Simulation summary

DFT-r2SCAN gives Pd3Pt4Cu in C2/m an Im ε_inter at ħω = 0.5 eV of 189, an Im ε_inter at ħω = 0.75 eV of 94, an Im ε_inter at ħω = 1 eV of 56, an Im ε_inter at ħω = 1.25 eV of 40, an Im ε_inter at ħω = 1.5 eV of 31 and an Im ε_inter at ħω = 2 eV of 20.
DFT-r2SCAN gives Pd7Cu3 in C2/m an Im ε_inter at ħω = 3 eV of 10 and an Im ε_inter at ħω = 5 eV of 5.6.
DFT-r2SCAN predicts that CuTi4Si4 in C2/m, no. 12 has an Im ε_inter at ħω = 0.5 eV of 43, an Im ε_inter at ħω = 0.75 eV of 45, an Im ε_inter at ħω = 1 eV of 38, an Im ε_inter at ħω = 1.25 eV of 31, an Im ε_inter at ħω = 1.5 eV of 25 and an Im ε_inter at ħω = 2 eV of 19.
DFT-r2SCAN gives La2AgZn4Ge3 in P-4m2 an Im ε_inter at ħω = 3 eV of 20 and an Im ε_inter at ħω = 5 eV of 7.3.